Calculated properties

bare Mo(110), surface Mo atom (bonded to H and 10 Mo, and to Si of the adsorbate; 0.1 Å above the adsorbate-free surface's top heavy atom; one of 6 alike) beside intact adsorbed trisilylamine, coverage 0.89 per nm² | r2SCAN on r2SCAN+rVV10 geometries (remark: partly dissociated, with a bond stretched by over 18%; at best metastable, as a reacted form is lower) | Bader atomic charge q(Mo) in the electronic ground state 0.16 e | Bader charge of Mo with the core hole (hole charge included) -0.33 e | range of initial-state Mo 3d5/2 core-level shifts among like atoms (max − min) 0.21 eV